Calculated properties

optPBE-vdW gives Rb4H2O2BrCl in Pm, No. 6 an enthalpy of mixing ΔH_mix from the P21/m end members Rb2HOBr and Rb2HOCl of 2.18 meV/atom.